[r²SCAN+rVV10] HfO2:Sn (Pca2₁, Sn on 6.25% of cation sites), clamped to the polar phase's (001) plane at +2% biaxial strain, in its own lowest orientation, one quasi-random Hf30Sn2O64 cell: ECN(Sn) = 6.0, mean interatomic distance from Sn to its bonded neighbors = 2.097 Å, ECN(Hf) = 6.6, mean interatomic distance from Hf to its bonded neighbors = 2.136 Å, ECN(O) = 3.3, mean interatomic distance from O to its bonded neighbors = 2.134 Å
[r2SCAN] amorphous In-Ga-O with In:Ga = 1:2, O atom (bonded to 3 In and 1 Ga; 3.69 Å from the defect) at interstitial H (charge -1; as H on metal; nearest metals In at 1.7 Å, In at 2.3 Å, Ga at 3.0 Å, In at 3.1 Å and Ga at 3.1 Å) (remark: not checked against measurements; a learned potential made the glass; usually not the lowest form at this charge; without the cell's charged background, about 0.2 eV higher per unit of positive charge; with the core hole its sign may differ): ΔE_B(O 1s, initial state) with respect to the pristine-film O average = 0.43 eV, O 1s binding energy shift without final-state effects, relative to the same atom in the absence of the defect = -0.21 eV
[ωB97M-V/SMD//B3LYP-D4 with no outer waters] dication [Fe(C3H4N2)2(H2O)4]²⁺ in water, octahedral, quintet, ligand bound by 2 ring N, protonated at ring N ×2; ligand, in any protonation state: pyrazole: Fe-N(ring) bond order (Wiberg) = 0.22, lowest Fe–O(H2O) WBI = 0.13, largest Fe–O(water) Wiberg bond index = 0.15
[rev-vdW-DF2] the reaction N2H4* → 2 NH2* on Mo(321) precovered with 7.2 Cl per nm², 1.11 nm² cell (remark: this method missed its lab check on clean surfaces' barriers): forward activation barrier from the adsorbed reactant = 0.54 eV, reverse barrier height, E_b,rev, from products at infinite separation on the surface = 3.21 eV, ΔΔE_TS (covered − clean, each vs. gas phase) = 0.47 eV
[HSE06] monoclinic HfO2 in P2_1/c, tantalum substituting for hafnium neighboring aluminum substituting for hafnium, charge -1, spin 1/2, about C1 symmetry, nucleus: O with 1 Ta at 2.03 Å and 2 Hf at 2.08 to 2.09 Å, 2.03 Å from the atom with the most spin: isotropic hyperfine parameter a for ¹⁷O = 3.07 MHz, anisotropic part b of the ¹⁷O hyperfine interaction (A∥ = a_iso + 2b) = -4.47 MHz, electric quadrupole interaction constant eQV_zz/h of O-17 = 2.60 MHz, EFG asymmetry (V_xx − V_yy)/V_zz = 0.78, Voronoi spin population of the atom = 0.046 electrons, site-projected net spin of p character (PAW sphere) = 0.008 electrons
[DD-r²SCAN] wurtzite BeO in P6_3mc, vacancy on the oxygen sublattice, net spin 1 μB at charge -1 and 0 μB at charge -2 (remark: one charge is never the lowest (negative U); a lower electronic state was found; such values missed their lab check): PL band width W(0 K) for hole capture by the -2 state = 0.73 eV
[r²SCAN+rVV10] 1,1,1,5,5,5-hexafluoro-4-hydroxypent-3-en-2-one on clean MgO(100), coverage 0.71 per nm², intact (remark: at best metastable, as a reacted form is lower in r2SCAN+rVV10; a bond of the surface opens): shortest adsorbate–surface C–Mg distance = 2.39 Å, shortest adsorbate–surface F–Mg distance = 2.26 Å, shortest adsorbate–surface O–Mg distance = 2.08 Å, shortest adsorbate–surface C–O distance = 1.45 Å
[harmonic transition-state theory on optB88-vdW//rev-vdW-DF2] reaction Pt(CH3)2(Cp)* → Pt(CH3)2* + (Cp)* on Si-terminated PtSi(011) (axes b < a < c) (remark: the same calculation in rev-vdW-DF2 missed its lab check on barriers; the barrier may be too low, as DFT didn't follow the whole path): lg(k_fwd/s⁻¹) at 200 °C = 10.2, lg(k_fwd/s⁻¹) at 300 °C = 10.7, lg(k_fwd/s⁻¹) at 400 °C = 11.1
[optB86b-vdW on r²SCAN geometries] RhSi in Pnma, Zr on Si's site, rich limits set by the pure elements or spontaneous vacancies, ignoring other compounds (remark: not checked against measurements): dissolution energy of Zr from bulk Zr (Rh-rich) = -0.22 eV, dissolution energy of Zr from bulk Zr (Si-rich) = 1.35 eV
[RPBE on r²SCAN geometries] Ni2Si in Pnma, interstitial Ru (remark: not checked against measurements; it pushes an atom of Ni off its site): solution energy of Ru relative to bulk Ru = 2.76 eV
[PBEsol on rescaled r²SCAN geometries] an extra O atom in amorphous Ru50Zr50, in one cell, at the highest saddle of the easiest endless path, with nearby atoms Zr 2.04, Zr 2.04, Ru 2.06 Å away, without zero-point energy (remark: not checked against measurements; a most stable site has a host atom moved to another place, and a lower one may have been missed; for H in metallic glasses such barriers are mostly above the measured ones; a learned potential made the glass): diffusion activation energy E_D = 2.45 eV
[r²SCAN+rVV10//rev-vdW-DF2] CHCHN* on Al-terminated Ni2Al3(10-11) (remark: the same calculation in rev-vdW-DF2 missed its lab check): formation energy E_f with respect to gaseous CH4, NH3 and H2 = 1.67 eV
[HSE06 on r²SCAN geometries] amorphous In-Ga-Zn oxide (In:Ga:Zn = 2:3:1), O atom (bonded to 2 In, 1 Ga and 1 Zn at 1.84 to 2.48 Å), defect-free, quenched sample 7 (remark: such values missed their lab check; a learned potential made the glass): oxygen-17 quadrupolar coupling C_Q = -2.06 MHz
[ωB97M-V/SMD//B3LYP-D4] the aqueous oxidation of the Si-H bond of SiH(GeH3)2-H (a cluster model of SiGe) by H2O2 with HF, 3 further explicit waters, etchant at 1 mol/L, its parts already together, an alternative to the lowest path found, one-step oxidation (remark: this method missed its lab check): ΔG‡ at 25 °C (maximum rise in G from the reactants or any prior minimum) = 159.8 kJ mol⁻¹
[B2GP-PLYP-D3(BJ)//ωB97X-D3(BJ)] gas-phase dissociation P(NH2)(NHtBu)2 → P(NHtBu)2 + NH2 (remark: not checked against measurements): bond strength (BDE, 0 K) = 3.34 eV
[r2SCAN] Pd atom inserted into amorphous W36Si14N50, relaxed from the largest voids, mean over sites (remark: not checked against measurements; a learned potential made the glass; an estimate, as the glass settled further at some sites): solution energy relative to bulk Pd = 0.51 eV
[PW6B95-D3(BJ)//ωB97X-D3(BJ)] exit-channel complex of the gas-phase SiHCl2CH3 + Al(CH3)3 → SiHCl(CH3)2 + Al(CH3)2Cl ligand exchange, singlet (remark: not checked against measurements): ΔH(298 K) relative to separated reactants = -126.2 kJ mol⁻¹
[r²SCAN on HSE06 geometries] β-Si3N4 in P63/m, Al on Si's site next to Hf on Si's site, charge 0, spin 1/2, about Cs symmetry, nucleus: Si with 4 N at 1.69 to 1.76 Å, 3.63 Å from the atom with the most spin, mean of 2 alike (remark: the isotropic part lacks core polarization): ²⁹Si isotropic hyperfine coupling constant = 4.55 MHz, A_dip(²⁹Si) (A∥ = A_iso + 2A_dip) = -0.28 MHz
[PBEsol (partly with r²SCAN force constants) + T-matrix] GaN, copper substituting for gallium, neutral, 2 unpaired electrons (remark: not checked against measurements; leaves out scattering by the defect's spin or reorientation; rough, as its electronic state depends on the k-points; sensitive to a small gap between the defect's levels): lowest resonant phonon-scattering frequency, sharp or broad, from the scattering phase shifts = 2.4 THz
[r²SCAN ΔSCF] amorphous In-Zn oxide (In:Zn = 5:1), In atom (neighbours O at 2.11, 2.15, 2.15 and 2.27 Å; H at 1.83 Å; nearest metal Zn at 3.12 Å; 1.83 Å from the defect) at an O vacancy holding one H (charge +1; as H on metal; the missing O was bonded to 3 In; nearest metals In at 2.0 Å, In at 2.3 Å, In at 2.3 Å, Zn at 3.0 Å and In at 3.4 Å) (remark: not checked against measurements; a learned potential made the glass; without the cell's charged background, about 0.2 eV higher per unit of positive charge): ΔE_B(In 3d) with respect to the pristine-film In average = 0.35 eV
[RPBE] In4 cluster adsorbed on the bare WC(0001) surface with W termination, lowest form found, unreacted with the surface (remark: the same calculation in r2SCAN+rVV10 missed its lab check; a larger cell may hold a lower, longer shape): energy released per atom when isolated adatoms aggregate into the cluster (positive if exothermic) = 0.27 eV, energy to remove one atom from the cluster as an isolated adatom = 0.40 eV, cluster binding energy per atom with respect to atoms in vacuum (> 0 if bound) = 2.57 eV, ΔE of fission into supported clusters of size 2 and 2 = 0.64 eV
[r²SCAN+rVV10] Y-doped wurtzite AlN with Y on 33.3% of cation sites, (0001) film at -3% biaxial strain, one quasi-random Al32Y16N48 cell, lowest unconstrained path found for polarization reversal in 48 formula units (remark: not checked against measurements; the path passes a structure below both polar states): polarization reversal barrier = 19.9 meV per formula unit
[G0W0@ωB97X-D3(BJ)//ωB97X-D3(BJ)] gaseous Me2S, name: dimethyl sulfide (remark: not checked against measurements): negative of the energy of occupied level 8 relative to vacuum, counted from the highest, degenerate levels grouped = 23.0 eV, negative of the energy of occupied level 9 relative to vacuum, counted from the highest, degenerate levels grouped = 25.1 eV
[RPBE//r²SCAN+rVV10] clean (-111) facet of m-ZrO2, etch step NF3(g) → 2 F (each on 1 Zr) + F (on 2 Zr) + N (on 1 O), which forms NO, with the surface's Zr-O and Zr-O parted, where the NO is held as a cation (NF3 breaking its N-F bond), 1.33 nm² cell (remark: not checked against measurements): energy barrier from the adsorbed state = 0.29 eV, relative energy of the transition state, with the separated reactants as zero = 0.51 eV, energy barrier for the back reaction = 5.01 eV, effective barrier, defined as the largest rise from any state to a later state = 0.51 eV